Simulation summary

Hf2Si2O5N2 in non-crystalline form, reaction Hf-O + HBr → Hf-Br + H-O of one molecule with one Hf-O bond, selected typical bond: 1.97 Å, target Hf coordination: 4 O and 2 N, leaving O coordination: 2 Hf, bond angle at that O: 132°, reported for the reaction's final state by r2SCAN+rVV10 (remark: a learned potential made the glass; other bonds change too; the molecule falls apart with no barrier; the attacked bond doesn't fully break) -> distance from the attacked Hf to the leaving O 2.18 Å, distance from the attacked Hf to the molecule's Br 2.86 Å, distance from the molecule's Br to the transferred H 3.16 Å, distance from the leaving O to the transferred H 1.00 Å